Simulation summary

According to PET-OMat-S (machine-learned potential), CdInPTe (R3m) has a second-order elastic constant C44 of 13.12 GPa, a Hill-averaged Poisson ratio of 0.321, a longitudinal sound speed in the polycrystalline material of 3.582 km s⁻¹, an isotropic aggregate V_S of 1.841 km s⁻¹ and a θ_D from elastic constants of 195.5 K. According to PET-OMat-S (machine-learned potential), Mn2FeZn (P4/mmm) (remark: doubtful: it relaxed to a cell whose proportions differ from the given one's by over 8%) has a second-order elastic constant C44 of 110.3 GPa, a Hill-averaged Poisson ratio of 0.233, a longitudinal sound speed in the polycrystalline material of 4.565 km s⁻¹, an isotropic aggregate V_S of 2.693 km s⁻¹ and a θ_D from elastic constants of 382.7 K. At the PET-MAD-S 1.6 (machine-learned potential) level, InGa4P3As2 (I-4m2) shows a second-order elastic constant C44 of 53.65 GPa, a Hill-averaged Poisson ratio of 0.248, an estimated Vickers hardness (empirical correlation) of 6.374 GPa, a longitudinal sound speed in the polycrystalline material of 5.151 km s⁻¹, an isotropic aggregate V_S of 2.980 km s⁻¹ and a θ_D from elastic constants of 350.2 K. At the PET-MAD-S 1.6 (machine-learned potential) level, intermetallic Hf2AgCu (P4mm) shows a second-order elastic constant C44 of 76.27 GPa, a Hill-averaged Poisson ratio of 0.313, a longitudinal sound speed in the polycrystalline material of 3.968 km s⁻¹, an isotropic aggregate V_S of 2.070 km s⁻¹ and a θ_D from elastic constants of 262.9 K. At the PET-OMat-S (machine-learned potential) level, lithium zinc tin telluride (Li2ZnSnTe4) (I-42m) shows a second-order elastic constant C44 of 12.76 GPa, a Hill-averaged Poisson ratio of 0.308, a longitudinal sound speed in the polycrystalline material of 3.001 km s⁻¹, an isotropic aggregate V_S of 1.581 km s⁻¹ and a θ_D from elastic constants of 165.8 K. At the PBEsol level, InAl4N2P3 (R3m) shows a second-order elastic constant C44 of 39.42 GPa, a Hill-averaged Poisson ratio of 0.311, an estimated Vickers hardness (empirical correlation) of 6.710 GPa, a longitudinal sound speed in the polycrystalline material of 6.981 km s⁻¹, an isotropic aggregate V_S of 3.656 km s⁻¹ and a θ_D from elastic constants of 472.0 K. According to PET-MAD-S 1.6 (machine-learned potential), Pb3CdSTe3 (R3m) has a second-order elastic constant C44 of 23.82 GPa, a Hill-averaged Poisson ratio of 0.321, a longitudinal sound speed in the polycrystalline material of 2.995 km s⁻¹, an isotropic aggregate V_S of 1.539 km s⁻¹ and a θ_D from elastic constants of 163.1 K. At the SevenNet-l3i5 (machine-learned potential) level, intermetallic Sr2Zn (I4/mmm) shows a second-order elastic constant C44 of 9.94 GPa, a Hill-averaged Poisson ratio of 0.254, a longitudinal sound speed in the polycrystalline material of 3.276 km s⁻¹, an isotropic aggregate V_S of 1.881 km s⁻¹ and a θ_D from elastic constants of 183.1 K. At the PET-OMat-S (machine-learned potential) level, PbSi6C (P3m1) shows a second-order elastic constant C44 of 2.96 GPa and a Hill-averaged Poisson ratio of 0.385. At the PET-MAD-S 1.6 (machine-learned potential) level, calcium zinc oxide (Ca3Zn5O8) (P3m1) shows a second-order elastic constant C44 of 11.77 GPa, a Hill-averaged Poisson ratio of 0.412, a longitudinal sound speed in the polycrystalline material of 5.646 km s⁻¹, an isotropic aggregate V_S of 2.182 km s⁻¹ and a θ_D from elastic constants of 307.1 K. According to PET-OMat-S (machine-learned potential), intermetallic ZnHfBi (P4/nmm) has a second-order elastic constant C44 of 26.69 GPa, a Hill-averaged Poisson ratio of 0.346, a longitudinal sound speed in the polycrystalline material of 2.951 km s⁻¹, an isotropic aggregate V_S of 1.431 km s⁻¹ and a θ_D from elastic constants of 169.1 K. At the SevenNet-l3i5 (machine-learned potential) level, intermetallic LaPdInGa2 (I-4m2) shows a second-order elastic constant C44 of 27.06 GPa, a Hill-averaged Poisson ratio of 0.367, a longitudinal sound speed in the polycrystalline material of 3.815 km s⁻¹, an isotropic aggregate V_S of 1.747 km s⁻¹ and a θ_D from elastic constants of 211.2 K.